Simulation summary

monoclinic NaFeTi3O8 (space group Cm)
functional: r2SCAN+U
electron effective mass for density of states calculations: 10 m₀
effective conduction band density of states (300 K): 8.3e+20 cm^-3
energy separation to the next conduction band of the same spin: 0.01 eV
hole effective mass: 6.0 m₀
hole DOS effective mass: 9.2 m₀
valence band effective density of states Nv at 300 K: 7e+20 cm^-3

double perovskite LiLa2MoO6
functional: r2SCAN+U
fully spin-polarised energy range at the top of the valence band: 1.76 eV
opposite-spin conduction band edge above the CBM: 0.46 eV